* CaCu₁₆Cd₇Sn₈S₃₂ in I-42m: r2SCANh formation energy -0.60 eV per atom
* Ba8Sr7Bi8PdIn8O48 in P1: B3LYP calculated band gap 1.39 eV
* Li₂MoBr₆ in R-3: r2SCAN+rVV10 largest atomic moment 1.55 μB, magnetisation 0.10 T, lead of parallel spins over the best other order 10 meV per magnetic atom
* Ag12HgS6 in R-3: r2SCAN+rVV10 density 7.32 g/cm³, energy above competing phases 38 meV/atom, cohesive energy 3.09 eV/atom
* TmTi₂Pd₉(1 1 3) surface in P4/mmm: r²SCAN work function 4.65 eV
* V6MoMn in P4/mmm: r²SCAN shear modulus 36 GPa, Young's modulus 99 GPa
* Ag₂Ga₂SeS₃ in C2: r²SCAN density 4.94 g/cm³, energy above competing phases 3 meV/atom, cohesive energy 3.46 eV/atom
* Y2ZnO4 in Fd-3m: HSE06 calculated band gap 4.25 eV